Computed values

With DFT-r2SCAN, we obtain for an O atom (bonded to 1 Ga and 3 Zn; 2.81 Å from the defect) at an O vacancy (charge +2; the missing O was bonded to 2 Ga and 1 Zn; nearest metals Ga at 2.1 Å, Zn at 2.2 Å, Ga at 2.6 Å, Zn at 3.0 Å and In at 3.2 Å) in amorphous InGaZnO4 (a-InGaZnO4) (remark: not checked against measurements; a learned potential made the glass; without the cell's charged background, about 0.2 eV higher per unit of positive charge; with the core hole its sign may differ) an initial-state contribution to the O 1s binding energy shift from the average over O atoms in the defect-free film of 0.48 eV and an initial-state O 1s core-level shift (CLS) from the same atom's binding energy in the pristine structure of 0.23 eV. With PBEsol on HSE06 geometries, we obtain for the model's only O atom bonded to three Zn and one In in the amorphous InGaZnO4 in a stack of amorphous HfO2 on amorphous InGaZnO4 (remark: atoms' shifts narrowly missed their lab check; one small model of the interface) an initial-state O 1s chemical shift referenced to the mean peak position inside the amorphous InGaZnO4 layer of 0.15 eV. With PBE0-D3(BJ)/SMD//B3LYP-D4, we obtain for the aqueous oxidation of the Si-Si bond of SiH(SiH3)2-SiH3 (a cluster model of silicon) by H2O2 with H3O⁺ (3 further explicit waters, etchant at 1 mol/L, its parts already together, one-step oxidation) (remark: this method missed its lab check; the change with temperature is unreliable) a log10(k_Eyring/s⁻¹) per bond at 80 °C with 1 mol/L pre-associated etchant of -7.1. Calculations on interstitial H in amorphous Ga2O3 (charge -1, as a hydroxyl whose O is bonded to Ga at 1.97 Å, Ga at 2.14 Å, Ga at 2.16 Å, with the next O 1.58 Å from H) with DFT-r2SCAN (remark: a learned potential made the glass; this method's wavenumbers just missed their lab check) yield an ω(O-H), harmonic stretch of 2983 cm^-1, an O-H bond length of 1.001 Å and a Bader charge on H of 0.64 e. Calculations on trihydrido(trimethylamine)aluminium adsorbed on clean Ru(0001) surface (1.01 nm² periodic slab model) with r2SCAN+rVV10 yield a molecular adsorption energy (negative if bound) of -4.69 eV. Calculations on vacancy-compensated antipolar Pbca-Hf0.5Zr0.5O2 (12.5 cation% Al, 6.25 cation% Ce, 3.12% of O sites vacant) (cell and ions relaxed to zero stress, single Hf13Zr13Al4Ce2O62 SQS cell) with DFT-PBEsol (remark: not checked against measurements) yield a minimum pseudocubic lattice parameter of 5.011 Å, an intermediate pseudocubic lattice parameter of 5.050 Å and a longest pseudocubic lattice constant of 5.197 Å. Calculations on the gas-phase dissociative ionization e⁻ + GaCl2(OH) → GaCl2 + OH⁺ + 2 e⁻ with B2GP-PLYP-D3(BJ)//ωB97X-D3(BJ) (remark: not checked against measurements) yield a thermochemical threshold Eth(0 K) of 17.17 eV. Calculations on the gas-phase reaction Mo(NtBu)2Me2 → Mo(NtBu)2Me + Me with a collision-limit estimate on PBE0-D3(BJ) (remark: not checked against measurements) yield a common logarithm of an upper bound on the high-pressure-limit rate constant in s⁻¹ at 200 °C of -13.0, a common logarithm of an upper bound on the high-pressure-limit rate constant in s⁻¹ at 300 °C of -7.5 and a common logarithm of an upper bound on the high-pressure-limit rate constant in s⁻¹ at 400 °C of -3.6. With transition-state theory on ωB97M(2)//PBE0-D3(BJ), we obtain for the gas-phase reaction V(NEt2)4 → V(NHEt)(NEt2)3 + C2H4 (remark: not checked against measurements) a common logarithm of the unimolecular rate coefficient in the high-pressure limit (s⁻¹), 200 °C of -16.5, a common logarithm of the unimolecular rate coefficient in the high-pressure limit (s⁻¹), 300 °C of -11.3 and a common logarithm of the unimolecular rate coefficient in the high-pressure limit (s⁻¹), 400 °C of -7.6. Calculations on the C–Na complex (C_Si–Na_i) in quartz (SiO2) [#154] (charge state +1) with DFT-r2SCAN (remark: such values missed their lab check) yield an initial-state shift in Si 2p core-electron binding energy (ΔCEBE) from its perfect-crystal value, for a single atom 3.8 Å from the defect center of 0.94 eV and an initial-state shift in Si 2p core-electron binding energy (ΔCEBE) from its perfect-crystal value, for a single atom 4.2 Å from the defect center of 1.05 eV. With DFT (LDA), we obtain for AlN (wurtzite), Ca content 16.7% and Ti content 16.7% of cation sites ((0001) film, biaxial strain ε = 0%, one Al32Ca8Ti8N48 quasirandom cell, no domain walls) (remark: not checked against measurements) a C11 of 286 GPa, a C12 of 140 GPa, a C13 of 121 GPa, a C33 of 230 GPa and a C44 of 83 GPa. Calculations on the first transition state in the aqueous cleavage of the Si-H bond of Si(OSiH3)3-H (a cluster model of silicon's native oxide) by HF2⁻ with NH4⁺ (3 further explicit waters, etchant at 1 mol/L, its parts already together, associative path; at this point: Si-F forms) with B3LYP-D4/C-PCM yield a Si–H(leaving group) distance of 1.456 Å, a magnitude of the imaginary frequency ν‡ of 92 cm^-1, a forming Si–F bond distance of 2.329 Å and a ∠(forming bond, bond to LG) of 74 deg.